Zn-site Li (Li_Zn) in triclinic barium zinc diphosphate (BaZnP₂O₇) [P1̄, no. 2] was studied in r²SCAN with HSE06 band edges (remark: further charges may be stable), where its number of unpaired electrons (q = 0) equals 1 and its number of unpaired electrons (q = -1) equals 0.00.

Within r²SCAN with HSE06 band edges, Zn-site Al (Al_Zn) in stannite-type CZSiS is found to have a full width at half maximum of the emission band at room temperature for hole capture at charge 0 of 0.29 eV.